Calculated properties

MS2 run on tetragonal NiCu (space group P4/mmm), on the lattice of AuCu finished: calculated energy band gap = 0.00 eV
r2SCAN+rVV10 run on hexagonal Au4CuAl5 (space group P-6m2) (remark: doubtful: it includes the strain energy of another functional's geometry) finished: heat of formation = -0.17 eV per atom